Formula	Symmetry	Case	Method	N(E) within ~0.2 eV of E<sub>F</sub> [states/eV per atom]
Al<sub>4</sub>CuNiW<sub>2</sub>	P4/mmm, #123	-	WC	0.809
ordered Si<sub>1.5</sub>Sn<sub>0.5</sub>C	P3m1, #156	-	r²SCAN	0.045
NbTi<sub>2</sub>N<sub>3</sub>	P-3m1, #164	-	PBEsol	0.455
CdBa<sub>2</sub>TeS<sub>6</sub>	I4/m, #87	pressurized to 3 GPa	vdW-DF-cx	0.197